Calculated properties

| Formula | System | Method | Remark | Result |
|---|---|---|---|---|
| Ar + Os system (two neutral atoms in free space) | pair energy minus the sum of the isolated-atom energies, lowest state found | scalar-relativistic MP2 | not checked against measurements; lacks spin-orbit coupling, which matters here | pair potential V(r) at r = 1.6 Å 10.68 eV; pair potential V(r) at r = 1.8 Å 4.876 eV; pair potential V(r) at r = 2 Å 2.606 eV; pair potential V(r) at r = 2.2 Å 1.337 eV; pair potential V(r) at r = 2.4 Å 0.750 eV; pair potential V(r) at r = 2.6 Å 0.443 eV |
| Be + Rh system (two neutral atoms in free space) | pair energy minus the sum of the isolated-atom energies, lowest state found | scalar-relativistic LDA | not checked against measurements | pair potential V(r) at r = 0.4 Å 727.2 eV; pair potential V(r) at r = 0.45 Å 521.3 eV; pair potential V(r) at r = 0.5 Å 382.8 eV; pair potential V(r) at r = 0.6 Å 217.8 eV; pair potential V(r) at r = 0.7 Å 127.9 eV; pair potential V(r) at r = 0.8 Å 74.81 eV |
| N + Hg system (two neutral atoms in free space) | pair energy minus the sum of the isolated-atom energies, lowest state found | scalar-relativistic LDA | not checked against measurements | pair potential V(r) at r = 1.1 Å 36.29 eV; pair potential V(r) at r = 1.2 Å 21.74 eV; pair potential V(r) at r = 1.3 Å 12.71 eV; pair potential V(r) at r = 1.4 Å 7.166 eV; pair potential V(r) at r = 1.5 Å 3.847 eV; pair potential V(r) at r = 1.6 Å 1.934 eV |
| Rb + Ag system (two neutral atoms in free space) | pair energy minus the sum of the isolated-atom energies, lowest state found | scalar-relativistic Hartree-Fock | not checked against measurements | pair potential V(r) at r = 0.3 Å 10418.3 eV; pair potential V(r) at r = 0.35 Å 7079.6 eV; pair potential V(r) at r = 0.4 Å 5029.3 eV; pair potential V(r) at r = 0.45 Å 3534.5 eV; pair potential V(r) at r = 0.5 Å 2550.4 eV; pair potential V(r) at r = 0.6 Å 1443.9 eV |
| Se + Sn system (two neutral atoms in free space) | pair energy minus the sum of the isolated-atom energies, lowest state found | scalar-relativistic PBE0 | not checked against measurements | pair potential V(r) at r = 0.3 Å 10169.2 eV; pair potential V(r) at r = 0.35 Å 6883.4 eV; pair potential V(r) at r = 0.4 Å 4872.1 eV; pair potential V(r) at r = 0.45 Å 3430.2 eV; pair potential V(r) at r = 0.5 Å 2467.6 eV; pair potential V(r) at r = 0.6 Å 1387.5 eV |
| Al + Rh system (two neutral atoms in free space) | pair energy minus the sum of the isolated-atom energies, lowest state found | scalar-relativistic ωB97M-V | not checked against measurements | pair potential V(r) at r = 0.5 Å 1111.1 eV; pair potential V(r) at r = 0.6 Å 631.2 eV; pair potential V(r) at r = 0.7 Å 381.4 eV; pair potential V(r) at r = 0.8 Å 238.9 eV; pair potential V(r) at r = 0.9 Å 151.2 eV; pair potential V(r) at r = 1 Å 94.59 eV |
| Ne + Cd system (two neutral atoms in free space) | pair energy minus the sum of the isolated-atom energies, lowest state found | scalar-relativistic MP2 | not checked against measurements | pair potential V(r) at r = 0.5 Å 956.3 eV; pair potential V(r) at r = 0.6 Å 538.7 eV; pair potential V(r) at r = 0.7 Å 321.8 eV; pair potential V(r) at r = 0.8 Å 201.4 eV; pair potential V(r) at r = 0.9 Å 130.7 eV; pair potential V(r) at r = 1 Å 86.29 eV |
| Si + Mo system (two neutral atoms in free space) | pair energy minus the sum of the isolated-atom energies, lowest state found | scalar-relativistic Hartree-Fock | not checked against measurements | pair potential V(r) at r = 0.5 Å 1135.8 eV; pair potential V(r) at r = 0.6 Å 644.1 eV; pair potential V(r) at r = 0.7 Å 398.2 eV; pair potential V(r) at r = 0.8 Å 258.2 eV; pair potential V(r) at r = 0.9 Å 169.4 eV; pair potential V(r) at r = 1 Å 110.6 eV |
| Ne + Zr system (two neutral atoms in free space) | pair energy minus the sum of the isolated-atom energies, lowest state found | scalar-relativistic CCSD(T) | not checked against measurements | pair potential V(r) at r = 1.5 Å 8.713 eV; pair potential V(r) at r = 1.6 Å 5.805 eV; pair potential V(r) at r = 1.8 Å 2.598 eV; pair potential V(r) at r = 2 Å 1.233 eV; pair potential V(r) at r = 2.2 Å 0.724 eV; pair potential V(r) at r = 2.4 Å 0.463 eV |
| Cs + Hf system (two neutral atoms in free space) | pair energy minus the sum of the isolated-atom energies, lowest state found | scalar-relativistic ωB97M-V | not checked against measurements | pair potential V(r) at r = 0.9 Å 482.1 eV; pair potential V(r) at r = 1 Å 312.2 eV; pair potential V(r) at r = 1.1 Å 206.5 eV |
| Ne + Ru system (two neutral atoms in free space) | pair energy minus the sum of the isolated-atom energies, lowest state found | scalar-relativistic LDA | not checked against measurements | pair potential V(r) at r = 1.8 Å 1.795 eV; pair potential V(r) at r = 2 Å 0.842 eV; pair potential V(r) at r = 2.2 Å 0.332 eV; pair potential V(r) at r = 2.4 Å 0.116 eV; pair potential V(r) at r = 2.6 Å 0.022 eV; pair potential V(r) at r = 2.8 Å -0.018 eV |
| Ni + Y system (two neutral atoms in free space) | pair energy minus the sum of the isolated-atom energies, lowest state found | scalar-relativistic PBE0 | not checked against measurements | pair potential V(r) at r = 1.2 Å 36.91 eV; pair potential V(r) at r = 1.3 Å 21.46 eV; pair potential V(r) at r = 1.4 Å 11.96 eV; pair potential V(r) at r = 1.5 Å 6.113 eV; pair potential V(r) at r = 1.6 Å 2.583 eV; pair potential V(r) at r = 1.8 Å -0.756 eV |